Calculated properties

Compound & Case & Functional & Remark & Stable charge across the gap of In0.5Ga0.5As [e] \\
\hline
V_O near the Al$_{2}$O$_{3}$/In$_{0.5}$Ga$_{0.5}$As(001) interface (As-terminated In$_{0.5}$Ga$_{0.5}$As) & 5.2 Å into the amorphous Al2O3 from interface 1, the upper As-terminated (001) face of In0.5Ga0.5As against Al2O3 & HISS & one site in one model; shallow levels aren't counted; a lower structure may be missing & 2 \\